DFT results

According to harmonic transition-state theory on r2SCAN+rVV10//rev-vdW-DF2, AlH₃(ads) → AlH₂(ads) + H(ads) on Al-terminated D023-ZrAl₃(110) (remark: the same calculation in rev-vdW-DF2 missed its lab check on barriers) has a log10(k1/s⁻¹), forward step, T = 200 °C of 9.4, a log10(k1/s⁻¹), forward step, T = 300 °C of 10.2, a log10(k1/s⁻¹), forward step, T = 400 °C of 10.7, a log10 of the site-normalized backward rate constant in s⁻¹ at unit coverages, 300 °C of 11.3 and a base-10 logarithm of the reactive sticking coefficient at 300 °C of 0.0. At the r2SCAN+rVV10 level, a free-standing (010) slab of antipolar orthorhombic (Pbca) Hf₀.₅Zr₀.₅O₂ with 6 cation layers (orientation given for a 10.0 Å × 5.2 Å × 5.1 Å cell, alternating hafnium and zirconium planes, biaxial strain ε = +3%, bare surfaces) (remark: not checked against measurements; it may have no barrier to the lower form; only metastable) shows an energy relative to the most stable structure found for this film of 53 meV per cation and an absolute value of the vacuum-level discontinuity across the film of 0.04 eV. According to PBEsol on rescaled r2SCAN geometries, the O-S pair (interstitial O and S on Mo's site) in Mo (Im3̄m) (108-atom host supercell) (remark: not checked against measurements; the interaction reaches far, so further shells and periodic images may matter) has an Eb of the most stable configuration found (Eb > 0 for attraction) of 1.684 eV. At the rev-vdW-DF2 level, the band of the rock of NH2 bonded to Si (the higher in wavenumber of 2 such; one mode per cell) at the reacting site before the step N-H* + SiMe3(NMe2) → N-SiMe3* + HNMe2 on a-Si₃N₄ with NH₂ and NH surface densities of 4.3 and 4.3 nm⁻² (1.2 nm² supercell) (remark: not checked against measurements; one small patch, and a learned potential made the glass) shows an infrared band strength per cell for out-of-plane polarisation of 4.5 km/mol. At the RPBE ΔSCF on r2SCAN+rVV10 geometries level, a Cl atom (bonded to Si) of intact adsorbed SiH3Cl on bare C54-TiSi2(001) (coverage 0.64 per nm²) (remark: not checked against measurements; the thin slab distorts; the surface is metastable, as it has a lower form; at best metastable, as a reacted form is lower) shows a ΔBE(Cl 2p3/2) vs. Cl bonded to Si in SiH₃Cl(g) (adsorbate-free surface work function Φ added) of -3.82 eV. According to RPBE on rescaled r2SCAN geometries, a free-standing 0.68 nm thick (100) film of HfN (Fm-3m) (3 atomic layers) has a density of states at the Fermi level of 0.368 states/(eV atom). According to PBEsol + defect scattering theory, Clᵢ in RhSi (P2₁3) (remark: not checked against measurements; only the initial slope, as a whole at.% may add far less; may not be converged with the cell's size; less reliable, as a host atom has left its site; another form may be the real one) has a residual resistivity increase per at.% of defects, dilute limit of 608 μΩ cm per at.%. At the DFT (PBEsol) level, (In, H) co-doped rutile TiO₂ (1 Ti-site In and 1 interstitial H in 16 f.u.) (lowest-energy config. found, stress = 0, SG P1, ideal rutile axes, a ≤ b) (remark: the same calculation in PBEsol on the r2SCAN+rVV10 structure missed its lab check; the rutile cell can't hold a distortion that may lower it) shows a clamped-ion permittivity ε∞,a of 6.79, an optical dielectric constant along the b axis of 6.82 and an optical dielectric constant along the c axis of 8.07. At the DD-PBE0 on HSE06 geometries level, a nearest-neighbor Cuᵢ–S_{O} pair in α-quartz SiO₂ (P3₂21) (charge 0, spin 1/2, about C1 symmetry, nucleus: S with 2 Si at 2.04 to 2.42 Å and 1 Cu at 2.22 Å, part of the defect, 2.22 Å from the atom with the most spin) (remark: this charge is never the stable one; the isotropic part lacks core polarization) shows an isotropic component of the sulfur-33 hyperfine interaction of 84.2 MHz and a ³³S anisotropic hf interaction constant b (A_parallel = a_iso + 2b) of 23.9 MHz. According to DFT (PBEsol), a single Nb adatom on clean AlN(101̄0) (remark: the same calculation in r2SCAN+rVV10 missed its lab check on barriers; assumes that the spin changes freely along the path; functionals disagree on its spin) has an Ea for hopping along the fast-diffusion direction of 0.835 eV and a second-lowest directional hopping barrier for surface diffusion of 2.890 eV. At the harmonic transition-state theory on rev-vdW-DF2 level, the reaction Ru(cyclo[CCHCHCHCHCH])* → Ru* + cyclo[CCHCHCHCHCH]* on Ru(0001) (remark: this method missed its lab check on barriers; an adsorbate's ring lies on the surface, and has nearly left its metal) shows a log10(k1/s⁻¹), forward step, T = 200 °C of 9.3, a log10(k1/s⁻¹), forward step, T = 300 °C of 9.9 and a log10(k1/s⁻¹), forward step, T = 400 °C of 10.4. According to LAK on r2SCAN geometries, an In atom (bonded to 4 O; to 5 O without the defect; 2.30 Å from the defect) at an O vacancy (charge +2; the missing O was bonded to 2 In, 1 Ga and 1 Zn; nearest metals Zn at 2.2 Å, In at 2.3 Å, In at 2.3 Å, Ga at 2.9 Å and Ga at 3.2 Å) in a-In–Ga–Zn–O with cation ratio In:Ga:Zn = 1:3:2 (remark: such values missed their lab check, which had only other elements; a learned potential made the glass; the sign means little, as η is near 1) has a C_Q(¹¹⁵In) of 259 MHz. According to optB88-vdW on rev-vdW-DF2 geometries, an ordered monolayer of the phosphonic acid C6H7O3P (R-PO(OH)2 → RPO3* + H2, R = phenyl) on pristine Ag(111) (surface density 3.97 molecules per nm², 2 in each cell) (remark: not checked against measurements; noisy by about 0.05 eV) has a φ (uncoated substrate) of 4.81 eV. At the ωB97M-V/C-PCM//B3LYP-D4 level, Si-Si oxidation in SiH(OH)₂-SiH₃ (Si cluster model) by aqueous H₂O₂ + NH₃ (3 extra explicit H2O, preassociated etchant at 1 mol/L, multistep oxidation) (remark: this method missed its lab check) shows a Gibbs free energy barrier at 25 °C (largest rise from the reactants or any preceding minimum) of 46.7 kJ mol⁻¹ and a log10 of the per-bond transition state theory rate in s⁻¹ at 25 °C with 1 M preformed etchant complex of 4.6. According to r2SCAN molecular dynamics, one impact of a neutral 25 eV Ar atom on fluorinated monoclinic HfO2(-111), with 18.3 F per nm², after adding 6.1 HF per nm² (incident along the normal, on a line that passes 1.12 Å from H 2.2 Å below the top and 0.58 Å from O 2.9 Å below the top, slab at 0 K, depths below the host's highest atom, negative above it) (remark: one trajectory, not a mean) has an instantaneous penetration depth of the projectile at 307.7 fs of -1.22 Å. At the PBEsol ΔSCF on r2SCAN+rVV10 geometries level, a surface Ti atom (bonded to 5 N, and to Si of the adsorbate; level with the adsorbate-free surface's top heavy atom) beside the adsorbed product of the step SiH4 → SiH3* + H* on bare TiN (100) substrate (areal coverage of 0.86 per square nanometer) (remark: its lab check passed, but had no case like this; the program warned about the relaxation's electronic state; its calibration, in a metal, may not carry over; the product may have lower forms) shows an EB(Ti 2p3/2) (EF = 0, calibrated to one experimental line) of 454.80 eV. According to r2SCAN-D4/SMD//B3LYP-D4 with no outer waters and a literature proton hydration energy, the aqueous equilibrium [Sn(H2PO4)(OH)3(H2O)2] ⇌ [Sn(HPO4)(OH)3(H2O)2]⁻ + H⁺ (ligand, in any protonation state: phosphate) (remark: the same calculation in ωB97M-V/SMD missed its lab check; the method's mean absolute error on like measurements is 4.0 log units) has a pKa (25 °C) of 1.5. At the HSE06//r2SCAN+rVV10 level, the removal of one surface atom as InF3(g) on InP(110) surface carrying 20.4 adsorbed fluorine atoms per nm², with no adsorbates beforehand (surface unit cell of 1.47 nm²) (remark: not checked against measurements; a rebuilt layer, which a real surface needn't reach; an upper bound) shows a minimum removal energy over the sites sampled, any ligands coming from the surface of 2.80 eV. According to HSE06 on r2SCAN geometries, an In atom (bonded to 6 O at 2.07 to 2.41 Å) in a-In–Ga–Zn–O with cation ratio In:Ga:Zn = 4:1:1 (pristine structure from quench run 6) (remark: such values missed their lab check, which had only other elements; a learned potential made the glass; the sign means little, as η is near 1) has a C_Q(¹¹⁵In) of -271 MHz. According to HSE06 on r2SCAN geometries, a Ga atom (bonded to 4 O; 3.08 Å from the defect) at interstitial H (charge +1; as a hydroxyl; nearest metals Ga at 2.4 Å, In at 2.6 Å, In at 2.7 Å, In at 3.0 Å and Ga at 3.1 Å) in amorphous In-Ga mixed oxide with a molar In-to-Ga ratio of 1:2 (remark: such values missed their lab check; a learned potential made the glass) has a ⁷¹Ga NMR quadrupolar coupling parameter C_Q of 11.7 MHz. At the DFT (PBEsol) level, the band of the Hf-O stretch of OH bonded to Hf and In (mixed with the In-O stretch of OH bonded to Hf and In; one mode per cell) at the reacting site after the step O-HfCl3* + H2O → O-HfCl2(OH)* + HCl (earlier: HfCl4 binds at O-H and loses Cl as HCl) on InGaZnO₄ (amorphous, surface OH: 6.9 nm⁻²) (1.2 nm² supercell) (remark: not checked against measurements; one small patch, and a learned potential made the glass; other bonds also changed, which the equation doesn't show; the product may have lower forms; less sure, as it couples to atoms that were held) shows an infrared band strength per cell for out-of-plane polarisation of 17 km/mol. At the DD-PBE0 on HSE06 geometries level, Mo_{Ti} in rutile (TiO₂) (charge +1, spin 1/2, about Cs symmetry, nucleus: Ti with 6 O at 1.93 to 2.01 Å, 3.61 Å from the atom with the most spin, mean of 2 alike) (remark: its structure isn't quite that of the measured centre) shows a Voronoi atomic spin population ρ of 0.014 electrons. According to optB86b-vdW on r2SCAN geometries, Sc migration by the vacancy mechanism in HfB2 (P6/mmm) (on Hf's site, paired with a vacancy of Hf, rich limits set by the pure elements or spontaneous vacancies, ignoring other compounds) (remark: the same calculation in r2SCAN missed its lab check; may not be converged with the cell's size; diffusion in real samples may be far faster) has an activation energy of diffusion with equilibrium vacancies, Hf-rich of 11.29 eV and an activation energy of diffusion with equilibrium vacancies, B-rich of 8.17 eV. At the HSE06 on r2SCAN geometries level, a Ga atom (bonded to 4 O; 2.40 Å from the defect) at interstitial H (charge -1; as H on metal; nearest metals Ga at 1.5 Å, Ga at 2.4 Å, Ga at 2.8 Å, Ga at 3.1 Å and Ga at 3.3 Å) in a-In–Ga–Zn–O with cation ratio In:Ga:Zn = 2:3:1 (remark: such values missed their lab check; a learned potential made the glass; usually not the lowest form at this charge; includes a lasting rearrangement of the glass) shows a ⁷¹Ga NMR quadrupolar coupling parameter C_Q of 19.8 MHz.